Relaxed structures from a DFT study of the aqueous cleavage of the Si-Ge bond of Si(GeH3)(SiH3)(OH)-GeH3 (a cluster model of SiGe) by water; 3 further explicit waters

They can include metastable forms and fragments. Learned potentials proposed many of the starting structures.

The reactants' complex (2 Ge, 18 H, 5 O and 2 Si atoms, singlet), relaxed in B3LYP-D4 in a continuum of water:
27
pbc="F F F"
O 1.062 -0.563 0.647
Si 0.699 -0.767 -0.975
Si 0.408 -3.072 -1.3
Ge -1.315 0.398 -1.569
Ge 2.487 0.086 -2.329
O 1.547 1.951 1.316
O -0.827 -1.396 2.45
O -2.549 0.697 2.074
O -0.932 2.888 1.871
H -0.11 -1.158 1.813
H 1.658 -3.822 -1.006
H -0.669 -3.591 -0.414
H 0.022 -3.326 -2.713
H -1.534 0.334 -3.097
H -1.238 1.885 -1.161
H -2.561 -0.215 -0.891
H 2.701 1.591 -2.053
H 2.166 -0.084 -3.828
H 3.817 -0.642 -2.035
H 1.269 0.378 0.929
H 1.862 2.425 0.53
H -1.175 -2.241 2.127
H -1.966 -0.094 2.204
H -2.96 0.557 1.207
H -1.531 2.101 1.96
H -0.983 3.342 2.726
H 0.654 2.339 1.515

The products' complex (2 Ge, 18 H, 5 O and 2 Si atoms, singlet), relaxed in B3LYP-D4 in a continuum of water:
27
pbc="F F F"
O 1.03 2.17 -0.787
Si -0.033 0.919 -0.571
Si -2.103 1.924 -0.077
Ge -0.057 -0.492 -2.514
Ge -2.135 -2.297 1.233
O 3.457 1.155 -1.455
O -0.142 0.548 3.189
O 0.468 -0.082 0.658
O 3.032 -1.005 0.199
H 1.943 1.902 -1.073
H -2.082 2.568 1.265
H -3.195 0.918 -0.1
H -2.409 2.968 -1.092
H 0.781 -1.77 -2.288
H -1.489 -0.934 -2.885
H 0.529 0.242 -3.742
H -1.999 -1.99 -0.267
H -0.814 -2.873 1.77
H -3.262 -3.327 1.443
H 3.476 0.868 -2.381
H 3.4 0.32 -0.926
H -1.05 0.224 3.308
H -0.207 1.507 3.323
H 0.272 0.174 1.6
H -2.485 -1.006 1.993
H 2.102 -0.772 0.431
H 2.97 -1.859 -0.255

An intermediate (2 Ge, 18 H, 5 O and 2 Si atoms, singlet), relaxed in B3LYP-D4 in a continuum of water:
27
pbc="F F F"
O 0.459 -0.844 0.89
Si 1.256 -0.594 -0.551
Si 3.183 -1.937 -0.456
Ge -0.185 -0.963 -2.427
Ge -2.959 -0.821 0.618
O 0.657 1.238 2.723
O 1.691 1.018 -0.701
O -1.421 1.962 1.388
O -0.391 2.811 -0.789
H -0.526 -0.731 0.887
H 4.005 -1.586 0.733
H 2.796 -3.369 -0.365
H 4.004 -1.74 -1.679
H -1.149 0.225 -2.614
H 0.662 -1.103 -3.71
H -1.011 -2.25 -2.247
H -3.749 -0.673 -0.75
H -2.688 -2.381 0.505
H -4.228 -0.927 1.568
H 0.764 0.389 2.238
H 0.483 0.993 3.646
H 0.403 2.227 -0.854
H 2.402 1.369 -0.14
H -1.041 2.33 0.497
H -1.856 1.056 1.158
H -0.945 2.568 -1.549
H -0.614 1.734 1.981
